Computed values

We ran r²SCAN+rVV10 on TeO$_{2}$(110)/Nb$_{2}$O$_{5}$(111) and found that its ideal work of separation is 1.08 J/m2, its minimum interfacial distance is 1.91 Å and its interface dipole Δ is -1.59 eV.
When Rh$_{2}$P(111)/trigonal La$_{2}$O$_{3}$(0001) is calculated with r²SCAN+rVV10 (remark: this method failed a lab check: work of separation), the ideal work of separation is 1.45 J/m2.
When Ta(110) deposited on Ti$_{2}$N(101) (anti-rutile type) is calculated with r²SCAN+rVV10, the ideal work of separation is 3.79 J/m2, the interfacial work of adhesion (bounded above by 2γ of the metal) is 3.79 J/m2, the contact angle (CA) is 71 deg and the equilibrium interface separation d$_{eq}$ is 1.88 Å.
When Au(111) on Ca-ended CaSnO3(010) (orthorhombic perovskite structure) is calculated with r²SCAN+rVV10 (remark: this method failed a lab check: a work of adhesion's change between two substrates), the ideal work of separation is 0.84 J/m2, the interfacial work of adhesion (bounded above by 2γ of the metal) is 0.84 J/m2 and the contact angle (CA) is 109 deg.